DFT (r2SCAN) run on Ba₆ScPbO₂ (Fm3̄m, no. 225) finished: VRH shear modulus G = 16.83 GPa, VRH Young's modulus = 42.94 GPa, ΔE_mix vs. Pm3̄m Ba₃ScO and Pm3̄m Ba₃PbO = 50.76 meV/atom, Poisson's ratio (Hill) = 0.276, polycrystalline P-wave velocity = 3.158 km s⁻¹, polycrystalline shear wave velocity = 1.757 km s⁻¹
vdW-DF2 run on BaCaPb (Pnma, no. 62), indium incorporated on the lead sublattice, 1-in-8 replacement (remark: doubtful) finished: net magnetic moment of the simulation cell (spin only) = 0.261 μ_B, largest single-site spin moment (m_max) = 0.036 μ_B
optB88-vdW run on ordered Ta₀.₅Nb₀.₅W₂ (P3̄m1, no. 164), lead incorporated on the tantalum sublattice, 1-in-6 replacement finished: density of states within about 0.4 eV of the Fermi energy = 0.519 states/eV per atom
MS-B86bl run on CaRhNiSi₂(100) slab (I4̄m2, no. 119), 5.9 Å thin film finished: density of states within about 0.2 eV of the Fermi energy = 0.510 states/eV per atom
DFT (r2SCAN) run on ordered Zr₀.₅Ti₀.₅Fe (P4/mmm, no. 123) finished: density of states within about 0.2 eV of the Fermi energy = 0.217 states/eV per atom, average Fermi velocity = 4.048 10⁵ m/s
MS-PBEl run on Hf2Zr2S5Se3 (P3m1), As substituting for S (site 5 of 5), 1 in 15 finished: net magnetic moment of the simulation cell (spin only) = 0.997 μ_B, largest single-site spin moment (m_max) = 0.261 μ_B
hybrid DFT (HSE06) run on Mg₃ZrCu₄ (R3̄m, no. 166), molybdenum incorporated on the zirconium sublattice, 1-in-4 replacement (remark: doubtful: it includes the strain energy of another functional's geometry) finished: substitutional energy = 1.88 eV
r²SCAN+rVV10 run on germanium monosulfide (P3m1, no. 156) finished: calculated electronic band gap = 0.67 eV [measured: GeS (orthorhombic, Pnma): band gap = 1.8 eV]
DFT (PBEsol) run on Mg₃AgIn (Pm3̄m, no. 221), neutral antisite silver on the indium sublattice, simulation box of 30 atoms finished: density of states within about 0.4 eV of the Fermi energy = 0.332 states/eV per atom
HSE03 run on Rb₂KOCl(100) slab (Cmcm, no. 63), 4.1 Å thin film finished: calculated electronic band gap = 1.50 eV
DFT (PBEsol) run on Sr₃Ta₄O₁₂ (Im3̄, no. 204), neutral strontium vacancy, 38-atom supercell, elemental reference states finished: E_form = 2.58 eV
mBEEF run on Hf4NbZn5 (P4/mmm), neutral Hf vacancy (next to 5 Hf, 1 Nb and 8 Zn), 40-atom cell finished: density of states within about 0.4 eV of the Fermi energy = 0.593 states/eV per atom